- InAl$_7$N$_8$ (Cm), Mo$_{\mathrm{i}}$ defect, an ordered alloy, with the pure elements as reservoirs: rev-vdW-DF2 with HSE06 band edges (remark: a lower state may be missing; an unsure finite-size correction; not checked against measurements) formation energy with the Fermi level at midgap 7.27 eV, most stable charge state with the Fermi level at midgap 2 e
- MoH2Cp2 adsorbed on Si-terminated hexagonal MoSi2(10-11): rev-vdW-DF2 (remark: this method missed its lab check on binding energies) harmonic-oscillator adsorption free energy at 10 Pa, 200 °C 0.08 eV, harmonic-oscillator adsorption free energy at 10 Pa, 300 °C 0.34 eV, harmonic-oscillator adsorption free energy at 10 Pa, 400 °C 0.60 eV
- gaseous CoCl2(OH), name: dichloro(hydroxo)cobalt: binary-encounter-Bethe (BEB) theory on Hartree-Fock orbitals with an ωB97M-V threshold (remark: not checked against measurements; Hartree-Fock's electronic state may differ from DFT's) total EI cross section (100 eV) 9.92 Å², total EI cross section (200 eV) 8.20 Å², total EI cross section (500 eV) 5.04 Å², total EI cross section (1000 eV) 3.13 Å²
- amorphous Si$_3$N$_4$ film surface with NH$_2$ and NH site densities of 4.3 and 4.3 nm⁻², respectively, W(CO)6 adsorbed, 1.16 nm² cell: transition-state theory on rev-vdW-DF2//r2SCAN+rVV10 (remark: not checked against measurements; one patch of a glass that a learned potential made; the slab has a lower form) log10 k$_{des}$ (k$_{des}$ in s⁻¹) for desorption of the intact molecule at 150 °C 12.6
- wurtzite Al$_{0.67}$Sc$_{0.33}$N with 2.08% Si on the cation sublattice and 2.08% C on the anion sublattice, stress-free, one quasi-random Al31Sc16SiCN47 cell, single domain: r2SCAN (remark: not checked against measurements) 33 component of the piezoelectric stress tensor e 2.45 C m⁻², 31 component of the piezoelectric stress tensor e -0.74 C m⁻², 15 component of the piezoelectric stress tensor e -0.23 C m⁻², substrate-clamped piezoelectric coefficient (e$_{31}$,f) -2.23 C m⁻²
- CrB-type zirconium monosilicide: HSE06 (remark: not checked against measurements) specific Sharvin conductance, (111) plane 0.305 ×10¹⁵ S/m², ⟨G/A⟩ in the ballistic limit, averaged over all plane normals 0.314 ×10¹⁵ S/m²
- NH$_2$ adsorbed on the (110) face of molybdenum already covered with 2.3 cyclopentadienyl ligands per square nanometer, 1.75 nm² cell: RPBE//rev-vdW-DF2 (remark: the same calculation in rev-vdW-DF2 missed its lab check on clean surfaces) formation energy ΔE$_f$ with respect to gaseous NH$_3$ and H$_2$ -0.45 eV
- wurtzite GaN with Sc on 41.7% of the cation sites, (0001) film at -2% biaxial strain, one quasi-random Ga28Sc20N48 cell, single domain: LDA (remark: not checked against measurements) 33 component of the piezoelectric stress tensor e 1.30 C m⁻², 31 component of the piezoelectric stress tensor e -0.64 C m⁻², 15 component of the piezoelectric stress tensor e -0.38 C m⁻², substrate-clamped piezoelectric coefficient (e$_{31}$,f) -1.36 C m⁻²
- the gas-phase dissociative electron attachment e⁻ + InMe2(OPh) → InMe2⁻ + OPh: B2GP-PLYP-D3(BJ)//ωB97X-D3(BJ) (remark: not checked against measurements; spin-contaminated) thermodynamic energy threshold E$_{thr}$ at 0 K 1.87 eV
- Si substituting for Al at the (101)[010] symmetric tilt grain boundary in θ-CuAl2, one solute atom per 0.92 nm²: PBEsol (remark: not checked against measurements; a lower structure of the clean boundary exists) Rice-Wang embrittlement energy per solute atom, signed negative for embrittlers and positive for cohesion enhancers, solute at its lowest-energy site on either fracture surface -0.18 eV
- attack of aqueous F⁻ that breaks the Si–Si bond of the SiGe cluster model SiH(GeH$_3$)$_2$-SiH$_3$, 3 further explicit waters, etchant at 1 mol/L, associative path: PBE0-D3(BJ)/SMD//B3LYP-D4 (remark: this method missed its lab check) G(reactant complex) − G(separated reactants) at 25 °C 36.5 kJ/mol, ΔG of the first intermediate (adduct) vs. separated reactants at 25 °C 56.2 kJ/mol, G$_{rel}$ of intermediate 2 after bond scission and attachment of a new group to the center (25 °C, reference: separated reactants) 115.3 kJ/mol, ΔG‡ of TS3 for Si–O formation with H transfer at 25 °C, measured from the separated reactants 122.5 kJ/mol, relative free energy of the product complex (PC) at 25 °C, with the sum of the isolated reactants set to zero 4.7 kJ/mol
- LuOs$_2$Si$_2$ (I4/mmm): HSE06 (remark: not checked against measurements) ρλ along the a axis at constant λ 15.1 ×10⁻¹⁶ Ω m², ρλ along the c axis at constant λ 9.90 ×10⁻¹⁶ Ω m², ρλ averaged over directions at constant λ 12.9 ×10⁻¹⁶ Ω m²
- the gas-phase dissociation InH3(NH3) → InH3 + NH3: ωB97M-V//ωB97X-D3(BJ) (remark: not checked against measurements) 0 K bond dissociation energy 0.71 eV
- gas-phase reaction InMe2(CF3) → InMe2 + CF3: PBE0-D3(BJ) (remark: not checked against measurements) BDE_298 255.2 kJ/mol, reaction entropy change at 298 K, 1 bar 153 J/(mol K)
- gaseous Ni(EtCp)(OH), name: (ethylcyclopentadienyl)(hydroxo)nickel: ωB97M-V//ωB97X-D3(BJ) (remark: the singlet is spin-contaminated, so the true gap is probably about twice this) electronic energy difference (singlet minus triplet) 0.51 eV
- Ga-Zn-O in the amorphous phase (Ga:Zn at. ratio 2:1), O atom (bonded to 2 Ga and 2 Zn at 1.84 to 2.29 Å), defect-free, quenched sample 1: LAK on r2SCAN geometries (remark: such values missed their lab check; a learned potential made the glass) electric quadrupole coupling constant C_Q of the O-17 nucleus -3.28 MHz
- antipolar orthorhombic (Pbca) Hf0.5Zr0.5O2 with Ti on 6.25% of the cation sites, clamped to the polar phase's (001) plane at +3% biaxial strain, in its own lowest orientation, one quasi-random Hf15Zr15Ti2O64 cell: r2SCAN+rVV10 volume per cation site 34.00 Å3, half the trace of the in-plane stress tensor (tensile positive) 11.4 GPa
- bare tungsten(110), reaction Zr(NMe2)4 → C8H23N4Zr* + H* (by C-H scission; Zr(NMe2)4 = tetrakis(dimethylamido)zirconium) at a full inhibitor layer of bis(dimethylamino)dimethylsilane (bound by SiMe2(NMe2)2 → SiC4H12N* + C2H6N*; 1.3 per nm²), 1.48 nm² cell: optB88-vdW//r2SCAN+rVV10 (remark: not checked against measurements; other bonds change too) E(adsorbed products) − E(separated reactants) -0.21 eV
- YIrSi (Pnma), r2SCAN structure, axes b < a < c: r2SCAN with spin–orbit coupling specific Sharvin conductance, (001) plane 0.219 ×10¹⁵ S/m², specific Sharvin conductance, (100) plane 0.203 ×10¹⁵ S/m², specific Sharvin conductance, (010) plane 0.284 ×10¹⁵ S/m², specific Sharvin conductance, (110) plane 0.270 ×10¹⁵ S/m², specific Sharvin conductance, (101) plane 0.214 ×10¹⁵ S/m², specific Sharvin conductance, (011) plane 0.289 ×10¹⁵ S/m²
- neutral In atom interacting with a neutral W atom in vacuum, lowest electronic state found, spin-unrestricted: scalar-relativistic MP2 (remark: less sure, as one determinant describes the pair poorly; unlike r2SCAN's) N↑ − N↓ at 1.8 Å separation 1
- β-gallia, (v$_{\mathrm{Ga}}$ + N$_{\mathrm{O}}$) complex, charge -1, spin 1/2, on the Ga site with 4 O at a mean 1.84 Å and the O site with 3 Ga at a mean 1.87 Å, about C1 symmetry, nucleus: N with 1 O at 1.34 Å and 2 Ga at 1.93 to 2.12 Å, part of the defect and with the most spin: r2SCAN on HSE06 geometries (remark: this charge is never the stable one) ¹⁴N nuclear quadrupole coupling constant -4.58 MHz, spin-up minus spin-down electron count in the atom's Voronoi cell 0.660 electrons
- hydroxylated alpha-Al$_2$O$_3$ (0001) surface with 15.3 bridging OH groups per square nanometre, reaction O-H* + O-GaEt2* → (O)2GaEt* + C2H6 (later ligand exchange; following O-H* + GaEt3 → O-GaEt2* + C2H6; the grafted Ga is bonded to one O and one OH of the surface), 1.37 nm² cell: rev-vdW-DF2//r2SCAN+rVV10 (remark: not checked against measurements) net reaction energy to the desorbed, separated products -0.34 eV, best-site reaction energy, products separated -0.77 eV, reaction energy with products still adsorbed -0.61 eV, product desorption energy 0.28 eV
- reaction CH3CH2CHC* → CH3CHCHC* + H* on Si-terminated ZrSi2(021) (axes c < a < b): harmonic transition-state theory on r2SCAN+rVV10//rev-vdW-DF2 (remark: the same calculation in rev-vdW-DF2 missed its lab check on barriers) log₁₀ of the forward rate constant k$_f$ (s⁻¹) at 200 °C 3.8, log₁₀ of the forward rate constant k$_f$ (s⁻¹) at 300 °C 5.3, log₁₀ of the forward rate constant k$_f$ (s⁻¹) at 400 °C 6.4, base-10 logarithm of the per-site reverse rate constant in s⁻¹ at 300 °C and unit coverages 0.8
- *C$_2$H$_6$ → *C$_2$H$_5$ + *H on the Si/Ti-terminated Ti$_5$Si$_3$(0001) facet: RPBE//rev-vdW-DF2 (remark: not checked against measurements; the program warned about an electronic state; its magnetic state may differ from rev-vdW-DF2's) ΔE$_{rxn}$ (species adsorbed separately) -1.34 eV
- atomic H adsorbed on bare Si(111), with adatoms and rest atoms (2×2), coverage 0.65 per nm²: r2SCAN+rVV10 (remark: the gap nearly closes, so it's sensitive to the cell and method) adsorption-induced change in vacuum level, ΔE$_{vac}$ -0.04 eV, size of the Hirshfeld-partitioned spin moment on the adsorbed species 0.00 μ_B
- amorphous In-Ga-Zn oxide (In:Ga:Zn = 4:2:3), Zn atom (bonded to 3 O; to 4 O without the defect; 1.63 Å from the defect) at an O vacancy (charge 0; the missing O was bonded to 1 In, 1 Ga and 1 Zn; nearest metals Ga at 1.5 Å, Zn at 1.6 Å, In at 2.1 Å, In at 3.2 Å and In at 3.4 Å): HSE06 on r2SCAN geometries (remark: such values missed their lab check; a learned potential made the glass) C_Q (e²qQ/h) of ⁶⁷Zn 23.7 MHz
- hydroxylated α-cristobalite SiO$_2$(101) (4.9 OH/nm², single silanols), etch step (*O)3SiF + HF(g) + iPrOH(g) → (*O)2SiF2 + *OH + CH3(CH(CH3)(OH))(g) (HF breaking the Si-O back bond, with iPrOH as the proton's relay), 1.63 nm² cell: rev-vdW-DF2//r2SCAN+rVV10 (remark: r2SCAN+rVV10 missed its lab check on barriers; a higher saddle may lie on the way; a lower path may exist) E(TS) − E(adsorbed reactants) 1.40 eV, ΔE‡ measured from the separated reactants 0.02 eV, reverse activation energy relative to the adsorbed products 0.57 eV
- neutral B atom interacting with a neutral Hf atom in vacuum, lowest electronic state found, relative to the separate atoms: scalar-relativistic LDA (remark: not checked against measurements; lacks spin-orbit coupling, which matters here) interaction energy ΔE$_{int}$ at 0.7 Å 181.3 eV, interaction energy ΔE$_{int}$ at 0.8 Å 106.5 eV, interaction energy ΔE$_{int}$ at 0.9 Å 62.28 eV, interaction energy ΔE$_{int}$ at 1 Å 36.31 eV, interaction energy ΔE$_{int}$ at 1.1 Å 21.20 eV, interaction energy ΔE$_{int}$ at 1.2 Å 12.09 eV
- polar AbA BcB configuration of parallel bilayer MoS$_2$, at +1% biaxial strain, sites lettered from the bottom, anions in capitals: r2SCAN+rVV10 (remark: not checked against measurements) net electron gain of the top layer from the bottom layer 1.81 ×10¹² cm⁻²
- electron-attachment-induced NH$_2$ loss from gas-phase As(NH$_2$)$_3$ giving As(NH$_2$)$_2$⁻: ωB97M-V//ωB97X-D3(BJ) (remark: not checked against measurements) thermodynamic energy threshold E$_{thr}$ at 0 K 2.38 eV
- hydrogenated amorphous silicon carbide (SiC:H) with 42% H (modelled as Si40C44H60), reaction Si-CH3 + H2O → Si-OH + CH4 of one molecule with one Si-CH3 bond, at one 1.88 Å bond picked as typical, with the attacked Si bonded to 1 H and 3 C, and the leaving C to 3 H and 1 Si at angles of 109°, 111° and 115° to the bond: r2SCAN+rVV10 (remark: this method missed its lab check on reaction energies; the glass is a bond-switching model) reaction energy ΔE (from the isolated molecule and bare glass, byproduct released as gas, negative if favorable) -1.31 eV
- hexagonal wurtzite Zn$_{0.67}$Mg$_{0.33}$O having Li on 8.33% of its cation sites and compensating vacancies on 4.17% of its O sites, stress-free, one quasi-random Zn28Mg16Li4O46 cell: LDA (remark: not checked against measurements) open-circuit LA velocity along c, v$_L$^D 6.62 km/s